Calculated properties

m-hafnium dioxide, complex formed by Zr substituting for Hf and Ti substituting for Hf (Zr_Hf–Ti_Hf), charge +1, spin 1/2, about C1 symmetry, nucleus: O with 1 Zr at 2.03 Å and 2 Hf at 2.07 to 2.15 Å, 2.75 Å from the atom with the most spin; HSE06; PAW-sphere p spin population of the atom 0.032 electrons
reaction Ir(MeCp)(chd)* → Ir(cyclo[CH2CHCHCHCHCH])(MeCp)* + H* on Ir(211) precovered with 1.6 (MeCp) per nm², 1.82 nm² cell, chd: 1,3-cyclohexadiene; RPBE//rev-vdW-DF2 (remark: an adsorbate's ring lies on the surface, and has nearly left its metal; the reactant is unbound in this method, so this means little); intrinsic activation energy of the surface step, from the adsorbed reactant 1.15 eV